Simulation summary

compound & space group & system & functional & remark & result \\
\hline
the fcc Cu(111) / CsCl-type RuAl(110) junction & - & listed from the bottom up, matched at 18:8 surface cells, strained by up to 1.3%, close-packed rows parallel & r2SCAN & an idealized interface & interlayer separation at the Cu/RuAl interface, Cu underneath 2.22 Å; nearest-neighbor Cu-Al separation between the lower Cu and the upper RuAl 2.45 Å; nearest-neighbor Cu-Ru separation between the lower Cu and the upper RuAl 2.45 Å \\
wurtzite Al0.67Sc0.33N with B on 16.7% of the cation sites & - & (0001) film at +3% biaxial strain, one quasi-random Al24Sc16B8N48 cell & r2SCAN+rVV10 & - & mean Bader charge on Al atoms 2.49 e; mean Bader charge on Sc atoms 1.90 e; mean Bader charge on B atoms 2.25 e; mean Bader charge on N atoms -2.26 e \\
alpha-aluminum oxide & R-3c, rhombohedral & pair made of F replacing O and N replacing O, charge 0, C1 symmetry, local vibrational mode: the only one & PBEsol at r2SCAN's lattice & its lab check passed, but had no case like this & ν$_{harm}$ 918 1/cm \\
non-crystalline In–Ga–Zn oxide with [In]:[Ga]:[Zn] = 10:1:1 & - & In atom (bonded to 7 O; to 6 O without the defect; 3.84 Å from the defect) at an O vacancy holding one H (charge +1; as H on metal; the missing O was bonded to 3 In; nearest metals In at 2.1 Å, In at 2.2 Å, In at 2.3 Å, In at 3.5 Å and In at 3.8 Å) & r2SCAN & not checked against measurements; a learned potential made the glass; without the cell's charged background, about 0.2 eV higher per unit of positive charge; with the core hole its sign may differ & initial-state In 1s core-level binding energy shift relative to the In average in the defect-free film -0.06 eV; In 1s binding energy shift in the initial-state approximation, relative to the same atom without the defect 0.12 eV \\
reaction Pt(acac)* + H* → Pt* + Hacac* on Pt(111) & - & Hacac: acetylacetone (enol), acac: acetylacetonate & rev-vdW-DF2 & this method missed its lab check; the saddle is only one stage's, and another may be higher; DFT didn't follow the whole path & E$_a$ relative to separately adsorbed reactants 0.62 eV \\
rhodium silicide & Pnma, orthorhombic & randomly placed Si atoms on Rh sites, 24% of Rh sites, equivalent to 12.0 per 100 total lattice sites, no thermal vibrations, isotropic average & r2SCAN + Kubo-Greenwood on PBEsol geometries & not checked against measurements; the host has few or slow carriers, so it may be off severalfold; a cell changed shape, which a film might not allow & residual resistivity ρ$_0$ 286 μΩ cm; concentration-normalised residual resistivity of the defects 24 μΩ cm per % of sites \\
Ru(10-11) with adsorbed CH$_3$OH & - & - & detailed balance with unit sticking on optB88-vdW//rev-vdW-DF2 & the same calculation in rev-vdW-DF2 missed its lab check on binding energies & log10 k$_{des}$ (s⁻¹) at 200 °C 7.6; log10 k$_{des}$ (s⁻¹) at 300 °C 9.0; log10 k$_{des}$ (s⁻¹) at 400 °C 9.9 \\
an isolated pair of neutral Ni and Xe atoms & - & lowest electronic state found, classical scattering by the repulsive part of the potential, by centre-of-mass energy & scalar-relativistic ωB97M-V & not checked against measurements & σ$_m$ at 100 eV 4.32 Å²; σ$_m$ at 300 eV 2.79 Å²; σ$_m$ at 1000 eV 1.56 Å²; σ$_m$ at 3000 eV 0.824 Å² \\
the gas-phase reaction AlHEt2 → AlEt2 + H & - & - & CCSD(T)//PBE0-D3(BJ) & not checked against measurements & BDE_298 355.1 kJ mol⁻¹ \\
non-crystalline In–Ga–Zn oxide with [In]:[Ga]:[Zn] = 4:2:3 & - & Zn atom (bonded to 5 O at 1.97 to 2.26 Å), non-defective cell, melt-quench realization 4 & r2SCAN with semicore states & such values missed their lab check; a learned potential made the glass & ⁶⁷Zn NMR quadrupolar coupling parameter C_Q 14.0 MHz \\
wurtzite AlN with Yb on 4.17% of the cation sites & - & stress-free, one quasi-random Al46Yb2N48 cell, lowest unconstrained path found for polarization reversal in 48 formula units & PBEsol & not checked against measurements & polarization switching barrier 83.6 meV per formula unit \\
aqueous [Fe(C3H5O3)(H2O)4]²⁺ & - & octahedral, sextet, ligand bound by 1 alcohol O and 1 carboxyl O, protonated at carboxyl O; ligand, in any protonation state: L-lactate & ωB97M-V/SMD//B3LYP-D4 with no outer waters & - & highest occupied orbital eigenvalue ε$_H$ -10.683 eV; LUMO energy level (E$_{LUMO}$, potentially a diffuse state) -1.564 eV; implicit-solvent free energy of solvation -890.6 kJ mol⁻¹; total dipole moment (COM origin) 13.60 D \\